{"formula": "the aqueous reaction CH3C(O)OOH + Si(OH)3(SiH2CH3) → CH3COOH + Si(OH)3(OSiH2CH3)", "case": "undissociated molecules at 1 mol/L in pure water, no explicit solvent", "xc": "LC-ωPBE-D3(BJ)/SMD//B3LYP-D4", "remark": "checked against only a few measurements", "ΔG_rxn at 25 °C [kJ/mol]": -552.5}